Formula	Space group	Case	Method	Remark	Result
hexagonal Laves phase WBe₂	-	r2SCAN structure	DFT-HSE06	-	G/A (ballistic) across (0001) 0.449 ×10¹⁵ S/m²; G/A (ballistic) across (10-10) 0.331 ×10¹⁵ S/m²; G/A (ballistic) across (11-20) 0.336 ×10¹⁵ S/m²; G/A (ballistic) across (10-11) 0.360 ×10¹⁵ S/m²
RbCu4Se3	P4/mmm	r2SCAN structure	r²SCAN + spin-orbit coupling	-	G/A (ballistic) across (001) 0.0797 ×10¹⁵ S/m²; G/A (ballistic) across (100) 0.277 ×10¹⁵ S/m²; G/A (ballistic) across (110) 0.258 ×10¹⁵ S/m²; G/A (ballistic) across (101) 0.263 ×10¹⁵ S/m²; G/A (ballistic) across (111) 0.252 ×10¹⁵ S/m²
LaRu2P2	I4/mmm	r2SCAN structure	DFT-r2SCAN	-	G/A (ballistic) across (001) 0.669 ×10¹⁵ S/m²; G/A (ballistic) across (100) 0.440 ×10¹⁵ S/m²; G/A (ballistic) across (110) 0.432 ×10¹⁵ S/m²; G/A (ballistic) across (101) 0.503 ×10¹⁵ S/m²; G/A (ballistic) across (111) 0.470 ×10¹⁵ S/m²
BaOs₂P₂	I4/mmm, #139	r2SCAN structure	DFT-HSE06	-	G/A (ballistic) across (001) 0.196 ×10¹⁵ S/m²; G/A (ballistic) across (100) 0.320 ×10¹⁵ S/m²; G/A (ballistic) across (110) 0.310 ×10¹⁵ S/m²; G/A (ballistic) across (101) 0.312 ×10¹⁵ S/m²; G/A (ballistic) across (111) 0.305 ×10¹⁵ S/m²
LaRh₃Si₂	Imma, #74	r2SCAN structure, axes c < a < b	DFT-PBEsol	-	G/A (ballistic) across (001) 0.141 ×10¹⁵ S/m²; G/A (ballistic) across (100) 0.231 ×10¹⁵ S/m²; G/A (ballistic) across (010) 0.170 ×10¹⁵ S/m²; G/A (ballistic) across (110) 0.225 ×10¹⁵ S/m²; G/A (ballistic) across (101) 0.193 ×10¹⁵ S/m²; G/A (ballistic) across (011) 0.153 ×10¹⁵ S/m²
ZrTi2Ga4	I4/mmm	r2SCAN structure	DFT-HSE06	-	G/A (ballistic) across (001) 0.740 ×10¹⁵ S/m²; G/A (ballistic) across (100) 0.446 ×10¹⁵ S/m²; G/A (ballistic) across (110) 0.422 ×10¹⁵ S/m²; G/A (ballistic) across (101) 0.616 ×10¹⁵ S/m²; G/A (ballistic) across (111) 0.570 ×10¹⁵ S/m²
La₃HfSb₅	P6₃/mcm, #193	r2SCAN structure	r²SCAN + spin-orbit coupling	without dispersion, so weakly bound layers or chains may lie too far apart	G/A (ballistic) across (0001) 0.259 ×10¹⁵ S/m²; G/A (ballistic) across (10-10) 0.0907 ×10¹⁵ S/m²; G/A (ballistic) across (11-20) 0.0941 ×10¹⁵ S/m²; G/A (ballistic) across (10-11) 0.227 ×10¹⁵ S/m²
RhSn₂	Cmce, #64	r2SCAN structure, axes b < c < a	DFT-r2SCAN	-	G/A (ballistic) across (001) 0.421 ×10¹⁵ S/m²; G/A (ballistic) across (100) 0.162 ×10¹⁵ S/m²; G/A (ballistic) across (010) 0.417 ×10¹⁵ S/m²; G/A (ballistic) across (110) 0.381 ×10¹⁵ S/m²; G/A (ballistic) across (101) 0.384 ×10¹⁵ S/m²; G/A (ballistic) across (011) 0.392 ×10¹⁵ S/m²
Sr2Pb3	P4/mbm	r2SCAN structure	LAK	-	G/A (ballistic) across (001) 0.273 ×10¹⁵ S/m²; G/A (ballistic) across (100) 0.345 ×10¹⁵ S/m²; G/A (ballistic) across (110) 0.325 ×10¹⁵ S/m²; G/A (ballistic) across (101) 0.350 ×10¹⁵ S/m²; G/A (ballistic) across (111) 0.358 ×10¹⁵ S/m²
L12 Zr₃Al	-	-	r²SCAN + spin-orbit coupling	not checked against measurements	G/A (ballistic) across (001) 0.515 ×10¹⁵ S/m²; G/A (ballistic) across (110) 0.514 ×10¹⁵ S/m²; G/A (ballistic) across (111) 0.496 ×10¹⁵ S/m²; average Sharvin conductance per unit area over all plane orientations 0.512 ×10¹⁵ S/m²
NbRuB	Pmma	r2SCAN structure, axes b < c < a	DFT-HSE06	-	G/A (ballistic) across (111) 0.658 ×10¹⁵ S/m²
La₃Ga	Pm-3m, #221	r2SCAN structure	DFT-HSE06	the lattice has imaginary phonons at 295 K in one or more functionals	G/A (ballistic) across (001) 0.647 ×10¹⁵ S/m²; G/A (ballistic) across (110) 0.669 ×10¹⁵ S/m²; G/A (ballistic) across (111) 0.679 ×10¹⁵ S/m²
LuNi₂Si₂	I4/mmm, #139	-	LAK	not checked against measurements	G/A (ballistic) across (001) 0.861 ×10¹⁵ S/m²; G/A (ballistic) across (100) 0.704 ×10¹⁵ S/m²; G/A (ballistic) across (110) 0.665 ×10¹⁵ S/m²; G/A (ballistic) across (101) 0.743 ×10¹⁵ S/m²; G/A (ballistic) across (111) 0.694 ×10¹⁵ S/m²; average Sharvin conductance per unit area over all plane orientations 0.766 ×10¹⁵ S/m²
A15 Mo₃Al	Pm-3n, #223	-	DFT-r2SCAN	not checked against measurements	G/A (ballistic) across (001) 0.563 ×10¹⁵ S/m²; G/A (ballistic) across (110) 0.494 ×10¹⁵ S/m²; G/A (ballistic) across (111) 0.504 ×10¹⁵ S/m²; average Sharvin conductance per unit area over all plane orientations 0.521 ×10¹⁵ S/m²
TaNiB₂	Pnma, #62	r2SCAN structure, axes b < a < c	DFT-HSE06	-	G/A (ballistic) across (111) 0.356 ×10¹⁵ S/m²
Zr₉Ni₁₁	I4/m, #87	r2SCAN structure	r²SCAN + spin-orbit coupling	-	G/A (ballistic) across (001) 0.282 ×10¹⁵ S/m²; G/A (ballistic) across (100) 0.293 ×10¹⁵ S/m²; G/A (ballistic) across (110) 0.291 ×10¹⁵ S/m²; G/A (ballistic) across (101) 0.288 ×10¹⁵ S/m²; G/A (ballistic) across (111) 0.288 ×10¹⁵ S/m²